DFT results

| formula | case | method | remark | result |
|---|---|---|---|---|
| amorphous indium-zinc oxide (5:1 In:Zn) | In atom (bonded to 5 O; 3.39 Å from the defect) at an O vacancy holding one H (charge +1; as H on metal; the missing O was bonded to 3 In and 1 Zn; nearest metals In at 2.1 Å, In at 2.2 Å, In at 2.6 Å, Zn at 3.3 Å and In at 3.4 Å) | r²SCAN | such values missed their lab check, which had only other elements; a learned potential made the glass | ¹¹⁵In NQCC (C_Q) 266 MHz; EFG tensor asymmetry 0.72 |
| amorphous indium-gallium oxide (3:1 In:Ga) | In atom (bonded to 5 O; 3.82 Å from the defect) at interstitial H (charge -1; as H on metal; nearest metals Ga at 1.7 Å, In at 2.3 Å, Ga at 2.9 Å, Ga at 3.2 Å and In at 3.3 Å) | r²SCAN | such values missed their lab check, which had only other elements; a learned potential made the glass; usually not the lowest form at this charge; the sign means little, as η is near 1 | ¹¹⁵In NQCC (C_Q) 278 MHz; EFG tensor asymmetry 0.99 |
| amorphous indium-gallium oxide (2:1 In:Ga) | In atom (bonded to 5 O; 3.43 Å from the defect) at two interstitial H from a split H2 (charge 0; as one H on metal and a hydroxyl; the metals nearest to either H are In at 1.8 Å, Ga at 2.6 Å, In at 2.7 Å, In at 2.7 Å and In at 2.8 Å) | HSE06 on r²SCAN geometries | such values missed their lab check, which had only other elements; a learned potential made the glass | ¹¹⁵In NQCC (C_Q) -322 MHz |
| amorphous In-Ga-Zn oxide (In:Ga:Zn = 3:2:1) | In atom (with a share of the trapped electrons; neighbours O at 2.13, 2.20, 2.23, 2.23 and 2.42 Å; nearest metal Ga at 3.07 Å; 1.98 Å from the defect) at an O vacancy (charge 0; the missing O was bonded to 3 In and 1 Ga; nearest metals Ga at 1.6 Å, In at 2.0 Å, In at 2.6 Å, In at 2.6 Å and In at 3.6 Å) | HSE06 on r²SCAN geometries | such values missed their lab check, which had only other elements; a learned potential made the glass | ¹¹⁵In NQCC (C_Q) 157 MHz; EFG tensor asymmetry 0.03 |
| amorphous In2O3 | In atom (bonded to 6 O at 2.12 to 2.26 Å), defect-free, quenched sample 5 | LAK on r²SCAN geometries | such values missed their lab check, which had only other elements; a learned potential made the glass | ¹¹⁵In NQCC (C_Q) 189 MHz |
| amorphous indium-zinc oxide (2:1 In:Zn) | In atom (bonded to 5 O; to 6 O without the defect; 2.47 Å from the defect) at interstitial H (charge -1; as a hydroxyl; nearest metals In at 2.4 Å, In at 2.5 Å, In at 2.6 Å, Zn at 2.6 Å and In at 2.9 Å) | LAK on r²SCAN geometries | such values missed their lab check, which had only other elements; a learned potential made the glass; the structure isn't a minimum in HSE06; it may ionize in a larger cell; metals trap two of the electrons, and in HSE06 such forms are almost never as stable as charge +1; includes a lasting rearrangement of the glass | ¹¹⁵In NQCC (C_Q) 211 MHz |
| amorphous In-Ga-Zn oxide (In:Ga:Zn = 4:1:1) | In atom (bonded to 5 O; 3.29 Å from the defect) at interstitial H (charge +1; as a hydroxyl; nearest metals In at 2.5 Å, In at 2.6 Å, In at 2.6 Å, In at 2.7 Å and Ga at 2.8 Å) | r²SCAN | such values missed their lab check, which had only other elements; a learned potential made the glass | ¹¹⁵In NQCC (C_Q) 185 MHz; EFG tensor asymmetry 0.77 |
| a-InGaZnO (In:Ga:Zn = 10:1:1) | In atom (bonded to 4 O; to 5 O without the defect; 2.24 Å from the defect) at an O vacancy (charge 0; the missing O was bonded to 4 In; nearest metals In at 1.4 Å, In at 2.1 Å, In at 2.2 Å, In at 2.5 Å and In at 3.8 Å) | HSE06 on r²SCAN geometries | such values missed their lab check, which had only other elements; a learned potential made the glass; it may ionize in a larger cell | ¹¹⁵In NQCC (C_Q) -94 MHz |